Calculated properties

## P42/nmc-phase HfO₂ with 6.25% Si on the cation sublattice, dopants filling neighbouring cation planes one by one, the planes normal to the b axis of the polar phase, variable-cell relaxation to zero stress, Hf₃₀Si₂O₆₄ supercell
r²SCAN results
remark: not checked against measurements; the tetragonal cell has distorted in this method
shortest lattice parameter of the pseudocubic cell: 5.043 Å
middle pseudocubic lattice parameter: 5.089 Å
longest cell edge in the pseudocubic setting: 5.250 Å